ZrGe2Si3N8 [Cc] / DFT (r2SCAN) / static permittivity 9.4
Cs3Cl2Br [P-6m2], uniaxially strained by -0.8% along [0001] / DFT (PBEsol) / static permittivity 5.8
Na2ScSbSe4 [P2/m] / DFT (PBEsol) (remark: doubtful) / static permittivity 25.8
SrBiPO6 [P312] / DFT (PBEsol) / static permittivity 12.3
ordered AlAs0.75Sb0.25 [I-42m] / DFT (PBEsol) (remark: doubtful) / static permittivity 12.3
Ba2PBr [R-3m] / DFT (PBEsol) (remark: doubtful) / static permittivity 15.1
CsSrH3 [Pm-3m], uniaxially strained by +2% along [001] / DFT (PBEsol) / static permittivity 19.2
Rb2Ag2HfSe4 [C222] / DFT (PBEsol) / static permittivity 9.4
MgNbRuAl [F-43m] / DFT (PBEsol) (remark: doubtful) / static permittivity 55.0
Li2ThAs2 [P-3m1] / DFT (PBEsol) (remark: doubtful) / static permittivity 21.8
CaPtO3 [P63mc] / DFT (PBEsol) / static permittivity 12.3
Tl3ClBr2 [P-3m1] / DFT (PBEsol) / static permittivity 19.3
CsSiH [P21/m] / DFT (PBEsol) (remark: doubtful) / static permittivity 10.8
Li4UO5 [I4/m] / DFT (r2SCAN) / static permittivity 16.2
InAl2As3 [Imm2], +2% strain along the [001] axis, no transverse cell relaxation / DFT (PBEsol) (remark: doubtful) / static permittivity 13.7
LiNbRhGa [F-43m] / DFT (PBEsol) (remark: doubtful) / static permittivity 38.6
AlBN2 [R3m] / DFT (PBEsol) / static permittivity 10.1
CsIBr2 [P63/mmc] / DFT (PBEsol) / static permittivity 5.5
BeZnSeTe [Pmm2] / DFT (r2SCAN) / static permittivity 9.3
ordered Hg0.25Zn0.75S [P3m1], (0001)-plane biaxial strain: +1% / DFT (PBEsol) (remark: doubtful) / static permittivity 11.4
Ga2SiSe [I-42d] / DFT (PBEsol) (remark: doubtful) / static permittivity 16.4
NaLuTe2 [P63/mmc] / DFT (PBEsol) / static permittivity 16.2
ordered Ba0.5Sr0.5TiO3 [P4mm], (001)-plane biaxial strain: -0.8% / DFT (PBEsol) / static permittivity 200.4 [measured: unstrained Ba0.5Sr0.5TiO3 (alloy, cubic, Pm-3m): static permittivity 1182 (ceramic, 298 K, at 1 kHz, submicron grains)]
GeSiO4 [P-421m], +1.6% biaxial strain in the (100) plane, other dimensions held / DFT (PBEsol) / static permittivity 13.6
AuInS2 [P42/m] / DFT (PBEsol) (remark: doubtful: it relaxed to a cell whose proportions differ from the given one's by over 8%) / static permittivity 6.8
Ca2UAs2O10 [C2/m] / DFT (PBEsol) / static permittivity 17.2
ordered Ga0.4Al0.6As0.8Sb0.2 [Imm2] / DFT (PBEsol) (remark: doubtful) / static permittivity 14.3
K2PtF6 [P-3m1] / DFT (PBEsol) / static permittivity 7.0
MgPb3Se4 [P-43m] / DFT (PBEsol) (remark: doubtful) / static permittivity 11.2
RbKPb2Sb2 [P3m1] / DFT (PBEsol) (remark: doubtful) / static permittivity 16.2
LiNbRuPb [F-43m] / DFT (PBEsol) (remark: doubtful) / static permittivity 49.0
LiAg2NbSe4 [P-42m] / DFT (PBEsol) / static permittivity 5.6